First-principles data

[r²SCAN+rVV10] K2La2USe6 (potassium lanthanum uranium selenide) (C2/m, no. 12): sizes of spin moments (with spin-orbit coupling, U) = 1.86 μB